Simulation summary

compound & symmetry & theory & calculated least direct gap [eV] \\
\hline
cubic LiScIn2Cl6 & Fm-3m, #225 & hybrid DFT (HSE06) & 4.31 \\